## RhNiAl2 in P4/mmm, +2.4% uniaxial strain along [001], other dimensions held
PBE results
remark: without LO-TO splitting
top zone-centre optical mode: 360 cm⁻¹

## Al2ScLaO6 in I-42m, No. 121
PBEsol results
ΔH_f: -3.32 eV/atom